Simulation summary

| Crystal | Symmetry | Method | Remark | Result |
|---|---|---|---|---|
| Ca4ZrTa3N8 | R-3m | r²SCAN | - | mean Bader basin volume (Ca) 11.3 Å³; mean Bader basin volume (Zr) 10.8 Å³; mean Bader basin volume (Ta) 10.9 Å³; mean Bader basin volume (N) 13.5 Å³ |
| Ca2Na3O6Os | C2/m, No. 12 | r2SCAN shifted to the HSE06 gap | - | refractive index at 589 nm (nearly perpendicular to the ab plane) 1.96; refractive index at 589 nm (at 3° from a) 2.01; refractive index at 589 nm (along b) 2.01 |
| TaCoRuIn | F-43m | r²SCAN | - | states at Fermi level with spin-orbit coupling 0.37 per eV per atom |
| CuIr2 | P-3m1, No. 164 | r²SCAN | - | nearest neighbours (Ir–Cu) 2.64 Å |
| F6PbV | P-1, No. 2 | r2SCAN+U | - | volume 15.1 Å³/atom |
| In2Ir3Nb | P4/mmm, No. 123 | r²SCAN | - | elastic constant (C11) 329 GPa; elastic constant (C12) 143 GPa; elastic constant (C13) 166 GPa; elastic constant (C33) 298 GPa; elastic constant (C44) 100 GPa; elastic constant (C66) 75.0 GPa |
| AtBr2Pb | C2/m, No. 12 | r2SCAN shifted to the HSE06 gap + SOC | - | refractive index at long wavelengths 2.37; electronic permittivity 5.61; refractive index at 589 nm 2.60; birefringence at long wavelengths 0.641; birefringence at 589 nm 0.875; onset of direct absorption at 1 per μm 1.74 eV |
| BiCsGeO4 | P21/m, No. 11 | r2SCAN shifted to the HSE06 gap + SOC | - | onset of direct absorption at 1 per μm 4.34 eV; calculated onset above band gap 0.04 eV; onset of direct absorption at 10 per μm 4.59 eV; direct absorption at 589 nm 0.00 per μm; efficiency of an ideal solar cell 0.5 μm thick by direct absorption 0.0 % |
| Au2In5Sr4 | P2/m, No. 10 | r²SCAN | - | plasma frequency 3.92 eV; rms Fermi velocity 6.00 ×10⁵ m/s; resistivity times mean free path 21.2 ×10⁻¹⁶ Ω m²; lowest plasma frequency 3.06 eV; highest plasma frequency 5.09 eV; resistivity times mean free path along best axis 14.0 ×10⁻¹⁶ Ω m² |
| As2CuMn2O8 | P-1, No. 2 | r2SCAN+U | - | electron density of states mass 8.3 m_e; effective density of conduction states at 300 K 6e+20 per cm³; distance to the next conduction band of its spin 2.60 eV; hole mass 9.6 m_e; hole density of states mass 7.9 m_e; effective density of valence states at 300 K 5.6e+20 per cm³ |
| Cs2MgZn2Se4 | C2/m | HSE | - | calculated least direct gap 3.21 eV; calculated band gap with spin-orbit coupling 3.08 eV; calculated least direct gap with spin-orbit coupling 3.08 eV |
| CoHf2Ni | Fm-3m, No. 225 | r²SCAN | - | states at Fermi level with spin-orbit coupling 0.65 per eV per atom; cohesive energy with spin-orbit coupling 5.69 eV/atom |
| Ba6Re2ON6 | R-3 | r²SCAN | - | shear modulus 27.1 GPa; Young's modulus 70.3 GPa; Poisson ratio 0.30; density 6.48 g/cm³; hydrostatic bulk modulus 55.8 GPa; universal anisotropy index 0.37 |
| AuBa2F2Te2 | P-4m2, No. 115 | r2SCAN+rVV10 | metallic, and in good metals electrons carry most of the heat | bulk over shear modulus 2.39; longitudinal sound speed 3.35 km/s; transverse sound speed 1.73 km/s; mean sound speed 1.94 km/s; Debye temperature 195 K; minimum lattice thermal conductivity 0.43 W/(m K) |
| Cu3LiSe4Ti | P-43m, No. 215 | r²SCAN | - | energy above hull 0.0 meV/atom; cohesive energy 3.94 eV/atom; density 5.01 g/cm³ |
| C8H18MnN16O6 | P-1, No. 2 | r2SCAN+rVV10 | - | formation energy -0.30 eV/atom |
| MoNd2O14Te4 | P-1, No. 2 | r²SCAN | - | electron density of states mass 2.2 m_e; effective density of conduction states at 300 K 8.4e+19 per cm³; distance to the next conduction band 0.20 eV; hole mass 2.8 m_e; hole density of states mass 3.7 m_e; effective density of valence states at 300 K 1.8e+20 per cm³ |
| O4TeZn | C2/c, No. 15 | r²SCAN | - | volume 13.3 Å³/atom |
| BaS2SeZr | P4/mmm, No. 123 | r2SCAN+rVV10 | - | calculated least direct gap 0.97 eV |
| F7Np2Rb | Cmmm, No. 65 | r²SCAN | - | net magnetic moment 0.00 μB/atom |
| BiBr6LiPb | P-31c, No. 163 | r2SCAN+rVV10 | - | mean Bader charge (Li) 0.91 e; mean Bader charge (Pb) 1.24 e; mean Bader charge (Bi) 1.54 e; mean Bader charge (Br) -0.62 e |
| AlIn2Y2 | C2/m, No. 12 | r²SCAN | - | interband ε2 (0.5 eV) 71; interband ε2 (0.75 eV) 38; interband ε2 (1 eV) 28; interband ε2 (1.25 eV) 22; interband ε2 (1.5 eV) 19; interband ε2 (2 eV) 18 |
| Ga3Sc2Zn3 | Pmmm, No. 47 | r²SCAN | - | permittivity at 633 nm (ε1) 3.4; permittivity at 633 nm (ε2) 29 |
| Sn3Ti5 | P63/mcm, No. 193 | r²SCAN | - | states at the Fermi level per eV per atom of its element (Ti 3d) 0.99; states at the Fermi level per eV per atom of its element (Sn 5s) 0.003; states at the Fermi level per eV per atom of its element (Sn 5p) 0.062 |